DFT results

With r2SCAN+rVV10, we obtain for C20H28Cu3N4O16 (space group P-1) a hull distance of 167 meV atom⁻¹, a crystal binding energy relative to isolated atoms of 4.74 eV/atom and a mass density of 1.95 g cm⁻³.

With r2SCAN, we obtain for Ti5Al2C3 (space group R-3m) a product of resistivity and electron mean free path along the least favourable axis of 77.5 ×10⁻¹⁶ Ω m².